Simulation summary

According to HSE06, a neutral O vacancy defect (site 1 of 3) in LaTeO4F (space group C2/m) (pure-element reservoirs, 28-atom supercell) has a formation enthalpy of 0.4 eV.